{"formula": "BaCa₂Bi₂ intermetallic", "sg": "P-3m1", "xc": "HSE06", "remark": "doubtful: the cell and its end members may not have kept one structure", "alloy formation enthalpy from the P-3m1 parent compounds Ba₃Bi₂ and Ca₃Bi₂ [meV atom⁻¹]": -65.49}